Simulation summary

ZnGeAs2 (P-4m2) by HSE (remark: doubtful: it includes the strain energy of another functional's geometry) => total-energy difference E − E_I-42d 30.62 meV atom⁻¹
BeZnS2 (Pmn21) by LDA (remark: doubtful: it includes the strain energy of another functional's geometry) => total-energy difference E − E_I-42d 12.07 meV atom⁻¹